Compound; Case; Theory; Remark; Segregation energy from its most stable site in bulk Rh (negative if bound) (most stable site) [eV]
Ru at the Σ9 (114)[1-10] symmetric tilt grain boundary in fcc Rh; 0.82 solute atoms/nm²; DFT-r2SCAN; this method missed its lab check; -0.06